Computed values

- AuAg2Sn4 (space group C2/m): r2SCAN average DOS within approximately ±0.2 eV of the Fermi level 0.377 states/eV per atom
- MnCu2Ga (space group F-43m): LDA+SOC average DOS within approximately ±0.2 eV of the Fermi level 0.475 states/eV per atom, maximum local spin moment 3.044 Bohr magnetons, maximum absolute m_orb over all atomic sites 0.006 Bohr magnetons
- HfZrIr6B (space group F-43m), +3% biaxial strain in the (001) plane, other dimensions held: PBEsol average DOS within approximately ±0.2 eV of the Fermi level 0.421 states/eV per atom, total energy per atom referenced to zero strain 49.88 meV per atom, mean in-plane stress (negative in compression) 17.67 GPa
- Ni3Ga (space group I4/mmm): r²SCAN+rVV10+SOC (remark: doubtful: the average over energy may be far from the value at the Fermi level itself, and can even change the other way) average DOS within approximately ±0.2 eV of the Fermi level 1.305 states/eV per atom
- FeCo2Pt5Ni2 (space group P2/m): LDA (VWN) average DOS within approximately ±0.2 eV of the Fermi level 1.143 states/eV per atom, electron spin polarization in an energy window around EF -49.37 %, maximum local spin moment 2.873 Bohr magnetons
- RuBi2AlO6 (space group R-3): BEEF-vdW average DOS within approximately ±0.2 eV of the Fermi level 0.472 states/eV per atom, electron spin polarization in an energy window around EF -96.33 %, maximum local spin moment 0.744 Bohr magnetons
- Ti2V4Pd3 (space group Fmm2), +1.5% shear strain between [010] and [001]: r²SCAN+SOC average DOS within approximately ±0.2 eV of the Fermi level 1.269 states/eV per atom
- Ti2VRuN4 (space group P-6m2), on the lattice of Ti2ZrRuN4: PBEsol average DOS within approximately ±0.2 eV of the Fermi level 0.474 states/eV per atom
- UFeGa5 (space group P4/mmm): PBEsol average DOS within approximately ±0.2 eV of the Fermi level 0.873 states/eV per atom, electron spin polarization in an energy window around EF 1.98 %, maximum local spin moment 1.184 Bohr magnetons
- CaPtSe3 (space group P6_3/mmc): vdW-DF-C09 average DOS within approximately ±0.2 eV of the Fermi level 0.157 states/eV per atom
- Sr2Pt4AgBi3 (space group P-4m2): LDA average DOS within approximately ±0.2 eV of the Fermi level 0.473 states/eV per atom
- TiMnAs (space group P-62m): r2SCAN (remark: doubtful) average DOS within approximately ±0.2 eV of the Fermi level 0.733 states/eV per atom, electron spin polarization in an energy window around EF -55.67 %, maximum local spin moment 3.170 Bohr magnetons
- Au4Hg3 (space group Immm): HSEsol average DOS within approximately ±0.2 eV of the Fermi level 0.251 states/eV per atom
- CaLaSe2 (space group P4/mmm), -0.75% biaxial strain in the (001) plane: HSE06 average DOS within approximately ±0.2 eV of the Fermi level 0.252 states/eV per atom, ⟨vF⟩ 8.936 10⁵ m/s, total energy per atom referenced to zero strain 1.671 meV per atom, mean in-plane stress (negative in compression) -1.337 GPa
- Ba2SnGeO6 (space group P4/mmm): optB86b-vdW average DOS within approximately ±0.2 eV of the Fermi level 0.137 states/eV per atom
- Zr3AlTe (space group Cmcm): r²SCAN+SOC average DOS within approximately ±0.2 eV of the Fermi level 0.742 states/eV per atom
- Ti2Ag (space group I4/mmm), +1.5% uniaxial strain along [100], other dimensions held: HSE06 average DOS within approximately ±0.2 eV of the Fermi level 0.371 states/eV per atom, ⟨vF⟩ 5.281 10⁵ m/s
- ScTe2 (space group Immm), +1.5% uniaxial strain along [010], other dimensions held: PBEsol average DOS within approximately ±0.2 eV of the Fermi level 0.367 states/eV per atom, uniaxial normal stress (compression negative) 2.057 GPa
- dihafnium sulfide (Hf2S) (space group P6_3/mmc), -2.4% uniaxial strain along [1-100]: r²SCAN+rVV10 (remark: doubtful) average DOS within approximately ±0.2 eV of the Fermi level 0.449 states/eV per atom
- Mo3W3Si2 (space group R32), +1% biaxial strain in the (0001) plane: HSEsol+SOC average DOS within approximately ±0.2 eV of the Fermi level 0.329 states/eV per atom, total energy per atom referenced to zero strain 4.507 meV per atom, mean in-plane stress (negative in compression) 4.952 GPa
- TiCrP8 (space group C2): r2SCAN (remark: doubtful) average DOS within approximately ±0.2 eV of the Fermi level 0.305 states/eV per atom, electron spin polarization in an energy window around EF -61.09 %, maximum local spin moment 1.575 Bohr magnetons
- MgLaPd4In2 (space group R-3m): PBEsol average DOS within approximately ±0.2 eV of the Fermi level 0.471 states/eV per atom
- TaMoNiGa5 (space group Pmm2): LDA average DOS within approximately ±0.2 eV of the Fermi level 0.461 states/eV per atom
- La2TiZnAs2O2 (space group P-4m2): LDA average DOS within approximately ±0.2 eV of the Fermi level 0.540 states/eV per atom
- Ta5Cr2 (space group R-3m), -0.75% biaxial strain in the (0001) plane: WC average DOS within approximately ±0.2 eV of the Fermi level 1.085 states/eV per atom
- T′-lanthanum cuprate, +1.2% shear strain between [100] and [001]: AM05 average DOS within approximately ±0.2 eV of the Fermi level 0.159 states/eV per atom, total energy per atom referenced to zero strain 0.287 meV per atom, shearing stress (τ) 0.543 GPa
- TiMoPtSi3 (space group Amm2), +1.2% uniaxial strain along [001]: PBEsol average DOS within approximately ±0.2 eV of the Fermi level 0.590 states/eV per atom, total energy per atom referenced to zero strain 0.604 meV per atom, uniaxial normal stress (compression negative) 1.031 GPa
- ZrRu5Si4 (space group P4/mmm), +2.25% shear strain between [001] and [100]: PBEsol average DOS within approximately ±0.2 eV of the Fermi level 0.396 states/eV per atom, total energy per atom referenced to zero strain 0.727 meV per atom, shearing stress (τ) 0.914 GPa
- CsRuO3 (space group R-3m): LDA average DOS within approximately ±0.2 eV of the Fermi level 0.454 states/eV per atom
- MnIr2Al (space group P4/mmm): r2SCAN average DOS within approximately ±0.2 eV of the Fermi level 0.449 states/eV per atom, ⟨vF⟩ 3.107 10⁵ m/s, electron spin polarization in an energy window around EF 92.91 %, maximum local spin moment 3.682 Bohr magnetons
- Hf2PdNi3Al2 (space group P3m1), -1% uniaxial strain along [11-20]: vdW-DF2 average DOS within approximately ±0.2 eV of the Fermi level 0.611 states/eV per atom
- La4ZrN5 (space group I4/m): r²SCAN-L average DOS within approximately ±0.2 eV of the Fermi level 0.201 states/eV per atom